First-principles data

Cu4O(PO4)2 in Pnma, orthorhombic (T = 300 K) was studied in r2SCAN, where its κ_ph equals 1.3 W/m-K, its κ_L (isotopically pure) equals 1.3 W/m-K, its polycrystalline lattice thermal conductivity (100 nm grain size) equals 1.1 W/m-K, its thermal diffusivity of the lattice equals 0.51 mm²/s, its ρc_v equals 2.54 MJ/(m³ K) and its heat-capacity-weighted relative anharmonic linewidth (% of phonon frequency) equals 6.8.
ScGaO3 in R-3 (at 300 K) was studied in r2SCAN, where its phononic part of the thermal conductivity for heat flow along the crystallographic a axis equals 11 W/m-K, its b-axis lattice thermal conductivity equals 11 W/m-K and its c-axis lattice thermal conductivity equals 11 W/m-K.
Within r2SCAN+rVV10, AgIn2AsS2 in I-4m2, tetragonal (T = 300 K) is found to have a phononic part of the thermal conductivity for heat flow along the crystallographic a axis of 1.8 W/m-K, a b-axis lattice thermal conductivity of 1.8 W/m-K and a c-axis lattice thermal conductivity of 0.67 W/m-K.
Ca2Nb2O7 in C2/m, monoclinic (T = 300 K) was studied in r2SCAN, where its κ_ph equals 5.0 W/m-K, its κ_L (isotopically pure) equals 5.0 W/m-K, its polycrystalline lattice thermal conductivity (100 nm grain size) equals 3.5 W/m-K, its thermal diffusivity of the lattice equals 2.5 mm²/s, its ρc_v equals 1.99 MJ/(m³ K) and its heat-capacity-weighted relative anharmonic linewidth (% of phonon frequency) equals 2.9.